Calculated properties

compound  symmetry  method  E_form [eV atom⁻¹]
La4Cd4SiGe3  C2  DFT-PBEsol  -0.55
In4Ga3P3As4  R3m  PET-OMat-S (machine-learned potential)  -0.26